Simulation summary

monoclinic In3GaSb2As2 (Cm, no. 8) was studied in PBEsol, where its shear modulus (Hill average) equals 24.36 GPa, its Young's modulus (Hill average) equals 62.89 GPa, its highest zone-centre vibration of the computed cell equals 236.4 cm⁻¹, its Poisson's ratio (Hill average) equals 0.291, its Vickers hardness (empirical estimate) equals 3.679 GPa and its longitudinal speed of sound in a polycrystal equals 3.828 km/s.
tetragonal CuCd2GaSe4 (I-4, no. 82) (ε_biax = -3.6% in the (110) plane, all other strains zero) was studied in PBEsol, where its theoretical band gap equals 0.24 eV.
monoclinic BaGeAs2O8 (C2/m, no. 12) was studied in r2SCAN+D3(BJ) (remark: without LO-TO splitting), where its highest zone-center phonon equals 937 cm⁻¹.
orthorhombic ruthenium diboride was studied in PBEsol, where its density of states within about 0.2 eV of the Fermi level equals 0.216 states/eV per atom, its Drude plasma energy (mean over directions) equals 3.615 eV and its resistivity times mean free path, ρλ (mean over directions) equals 18.95 10⁻¹⁶ Ω m².
trigonal BaTiV2O8 (P-3m1, no. 164) (fixed BaHfV2O8 cell) was studied in HSE06, where its theoretical smallest direct gap equals 3.732 eV.
Within PBEsol+DMFT, tetragonal nickel monoselenide (NiSe) (P42/mmc, no. 131) is found to have a largest lasting moment of a d shell in the paramagnet of 0.174 μB, a largest instantaneous moment of a d shell of 0.967 μB and a mass enhancement of the quasiparticles of 1.596.
Within r2SCAN, InSnSb (P63mc) (+2.4% uniaxial strain along [0001], other dimensions held) is found to have a mean distance to the nearest neighbour of 3.052 Å, a shortest distance from In to its first shell of neighbours of 3.159 Å and a longest distance from In to its first shell of neighbours of 3.259 Å.
Within BLYP, orthorhombic HfTiSi2O8 (C222, no. 21) (uniaxially strained by -2.25% along [010]) is found to have a theoretical smallest direct gap of 2.452 eV.